Computed values

When CsTlSnSe3 in Cmc21 is calculated with r2SCAN+rVV10, the density is 5.67 g/cm³, the energy above competing phases is 53 meV/atom and the cohesive energy is 3.19 eV/atom. We ran r²SCAN on orthorhombic RbSiF5 in Pna21 and found that its density is 3.46 g/cm³, its energy above competing phases is 8 meV/atom and its cohesive energy is 4.80 eV/atom.